Q: What does vdW-DF2 give for GaSb (0 0 1) (P4_2/mnm) (film 8.7 angstroms in thickness)?
A: The electron affinity is 4.59 eV.
Experimentally, GaSb (zinc blende, F-43m) has an electron affinity of 4.06 eV.